formula; symmetry; system; functional; remark; result
reduced-density amorphous InGaZnO4 (ρ = 5.53 g cm⁻³); -; "In atom (with a share of the trapped electrons; neighbours O at 2.18, 2.20, 2.22 and 2.25 Å; nearest metal In at 2.80 Å; 2.76 Å from the defect) at interstitial H (charge -1; as a hydroxyl; nearest metals Ga at 2.4 Å, In at 2.6 Å, In at 2.8 Å, Ga at 2.8 Å and In at 2.8 Å)"; r2SCAN ΔSCF; "not checked against measurements; a learned potential made the glass; the structure isn't a minimum in HSE06; metals trap two of the electrons, and in HSE06 such forms are almost never as stable as charge +1; includes a lasting rearrangement of the glass; without the cell's charged background, about 0.2 eV higher per unit of positive charge"; In 3d core-level binding energy shift relative to the In average in the defect-free film 0.05 eV
bixbyite In2O3; Ia-3, #206; S replacing O, charge +2, atom: In with 5 O at 2.07 to 2.66 Å and 1 S at 2.37 Å, 2.4 Å from the defect; HSE06 ΔSCF on r2SCAN geometries; such values missed their lab check, which had only other elements; "In 3d core-level shift relative to the same site in the perfect crystal 1.05 eV; In 3d XPS chemical shift vs. the mean of all indium sites in the defect-free crystal 1.07 eV"